We ran PBE on In2GaAlN4 (Pc) (+1.6% biaxial strain in the (001) plane, other dimensions held) and found that its ΔE vs. the undeformed cell is 7.660 meV per atom and its mean in-plane stress σ∥ (positive = tensile) is 5.507 GPa. When Ga2TeSe (P63mc) (-1.5% biaxial strain in the (0001) plane) is calculated with PBE+D3(BJ), the ΔE vs. the undeformed cell is 3.949 meV per atom and the mean in-plane stress σ∥ (positive = tensile) is -1.499 GPa. We ran PBEsol on Ga3AlAs4 (Pm) (-2% biaxial strain in the (001) plane) (remark: doubtful) and found that its ΔE vs. the undeformed cell is 9.884 meV per atom. When monoclinic YScAl₂N₄ (P2/m) ((001)-plane biaxial strain: -1.5%, cell clamped out of plane) is calculated with optB88-vdW, the ΔE vs. the undeformed cell is 8.272 meV per atom and the mean in-plane stress σ∥ (positive = tensile) is -8.473 GPa. We ran PBE on a nanosheet of Ga₆Te₃Se₂S (uniaxially strained by +1.5% along a shortest lattice vector) and found that its ΔE vs. the undeformed cell is 1.184 meV per atom and its uniaxial membrane stress (negative in compression) is 0.855 N/m. We ran MACE-MPA-0 (machine-learned potential) on monoclinic ordered Si₂.₅Ge₀.₅Sb₄ (Pm) (+3% uniaxial strain parallel to [100]) and found that its ΔE vs. the undeformed cell is 1.623 meV per atom and its stress along the uniaxial loading direction (positive for tension) is 0.523 GPa. We ran PBEsol on NaAuF4 (I4/mcm) (-1% biaxial strain in the (110) plane) and found that its ΔE vs. the undeformed cell is 0.665 meV per atom and its mean in-plane stress σ∥ (positive = tensile) is -0.816 GPa. When monoclinic RuCoSi₂ (P2₁) (+1.2% [010]/[100] shear strain) is calculated with PET-OMat-S (machine-learned potential), the ΔE vs. the undeformed cell is 0.595 meV per atom and the shear component of the stress tensor is 1.304 GPa. When a nanosheet of ordered W₀.₅Mo₀.₅O₃ (-0.75% in-plane biaxial strain) is calculated with PBEsol, the ΔE vs. the undeformed cell is 1.940 meV per atom and the mean normal membrane stress (tension positive) is -1.743 N/m. When HfCoNiSi2 (I-4m2) (+3.6% shear strain between [001] and [110]) is calculated with MACE-MPA-0 (machine-learned potential), the ΔE vs. the undeformed cell is 5.337 meV per atom and the shear component of the stress tensor is 3.476 GPa. We ran PET-OMat-S (machine-learned potential) on hexagonal ordered Sn₀.₂₅Ge₀.₇₅ (P6₃mc) (uniaxial [0001] strain of +3%, laterally clamped) and found that its ΔE vs. the undeformed cell is 7.351 meV per atom and its stress along the uniaxial loading direction (positive for tension) is 2.874 GPa. When SrSbP (P4/nmm) (+2.4% biaxial strain in the (001) plane) is calculated with r²SCAN, the ΔE vs. the undeformed cell is 11.78 meV per atom and the mean in-plane stress σ∥ (positive = tensile) is 2.584 GPa.